DFT results

single nickel atom on the (110) face of tungsten / RPBE (remark: the same calculation in r2SCAN+rVV10 missed its lab check on metal adatoms) / adsorption energy from the free atom (negative if bound): -4.354 eV